First-principles data

With DFT (r2SCAN), we obtain for Y3RuO7 (space group C2221) (remark: not the ground state) an a-axis length of 7.410 Å, a cell parameter along the b axis of 10.41 Å and a unit-cell parameter c of 7.364 Å.